CCsNO (space group R3m) / PBEsol / calculated electronic band gap 4.25 eV
KO4TaTl2 (space group Cm), -1% biaxial strain in the (001) plane / AK13 / orientationally averaged electronic relative permittivity ε_r,∞ 3.505 / n_avg (long-wavelength limit, mean over directions) 1.872
ordered PtSSe0.5Te0.5 (space group P1) / vdW-DF3-opt1 / DOS within ~0.4 eV of E_F 0.288 states/eV per atom
CuLaSe3Sr (space group P2_1/m) / r²SCAN / calculated density 5.277 g/cc / average nearest-neighbor distance 2.763 Å / cell length a 8.881 Å / lattice parameter b 4.180 Å / c 9.102 Å / ∠(a, c) of the conventional cell 101.1 degrees